VASP (HSE06 single points, Freysoldt) gives threefold oxygen vacancy next to both dopants in (Ta, Sr) co-doped HfO2 at Δμ(O) = −3 eV an adiabatic detrapping energy of the first captured electron of 1.76 eV, an effective electron correlation energy U of 0.308 eV and an E_binding of 2.29 eV.